Formula, Space group, System, Theory, Remark, Result
MnNi5Al2, I4/mmm, -, DFT-LDA, -, D(E) averaged from about 0.4 eV below to about 0.4 eV above E_F 0.737 states/eV per atom; near-E_F spin polarization 9.22 %; largest local magnetic moment (spin contribution) 3.236 μ_B
HfW3C4, P-1, "Zr on the W site (site 2 of 2), on 1 of 12 sublattice sites", SCAN+rVV10, "doubtful: the cells may differ in a second way, such as a distortion that only some of them made, so their differences needn't come from the stated change", D(E) averaged from about 0.4 eV below to about 0.4 eV above E_F 0.275 states/eV per atom
ZrSi2, C2/c, "Sn substituting for Zr, 1 in 10", DFT (r2SCAN), -, D(E) averaged from about 0.4 eV below to about 0.4 eV above E_F 0.237 states/eV per atom
Ba3In3Ga2, P6_3/mmc, "neutral antisite In on the Ga sublattice, 32 atoms/cell", HISS, -, D(E) averaged from about 0.4 eV below to about 0.4 eV above E_F 0.391 states/eV per atom
WMoRu3Co3, P-6m2, "Ni on the Ru site, on 1 of 9 sublattice sites", r²SCAN+rVV10, -, D(E) averaged from about 0.4 eV below to about 0.4 eV above E_F 0.778 states/eV per atom
Ti3Co2Au3, P-62m, "Cd on the Au site, on 1 of 9 sublattice sites", BEEF-vdW, -, D(E) averaged from about 0.4 eV below to about 0.4 eV above E_F 0.767 states/eV per atom
Fe2O3, R-3c, "Te substituting for Fe, 1 in 16", DFT (PBEsol), -, D(E) averaged from about 0.4 eV below to about 0.4 eV above E_F 0.722 states/eV per atom; near-E_F spin polarization -41.18 %; total magnetization of the cell 35.21 μ_B; largest local magnetic moment (spin contribution) 3.414 μ_B
ZrGa2-type TiAl2, -, "Sn on the Al site (site 1 of 3), on 1 of 24 sublattice sites", DFT (PBEsol), -, D(E) averaged from about 0.4 eV below to about 0.4 eV above E_F 0.483 states/eV per atom